Within PBEsol, an Ir<sub>Rh</sub><sup>×</sup> center in cubic MgIrRhAl (F-43m, cubic) (32-site supercell) is found to have a density of states within about 0.4 eV of the Fermi level of 0.328 states/eV per atom.
A Fe<sub>Rh</sub> center in cubic V<sub>6</sub>RhCu (Pm-3, cubic) (site fraction 1/4) was studied in HSE06, where its substitution energy equals 2.3 eV.
cubic RuPdAs (F-43m, cubic) was studied in HSE06, where its calculated band gap equals 0.0 eV.
monoclinic ScVAsPO<sub>8</sub> (Cm, monoclinic) was studied in TASK, where its largest spin moment on one atom equals 1.987 μB.